Computed values

| compound | space group | theory | remark | result |
|---|---|---|---|---|
| tetragonal Ag₂HgSnTe₄ | I-4 | HSE06 | - | theoretical E$_g$ 0.48 eV |
| SrHf(BO$_3$)$_2$ (10$\bar{1}$7) surface | R$\bar{3}$ | r2SCAN | perhaps lowered by a distortion | specific surface energy 0.83 J/m^2 |
| Li2C2 | Immm | r2SCAN+rVV10 | - | shear modulus G 31 GPa; Young's modulus 75 GPa |
| Sc$_3$AgO | Imma | r2SCAN | - | volume 16.9 Å3/atom |